Computed values

Ag₅B₂Zr₂ (P3̄m1), spin-orbit: if heavy
functional: phonons alone in r2SCAN, at 300 K
resistivity due to phonon scattering at 300 K, calculated with the r2SCAN functional and any correction for spin-orbit interaction: 16.53 uOhm cm
conduction-electron mean free path at 300 K calculated with r2SCAN plus any correction for spin-orbit interaction: 11.1 nm

HgZn4Si5As10 (C2)
functional: r2SCANh
theoretical VBM–CBM gap: 1.9 eV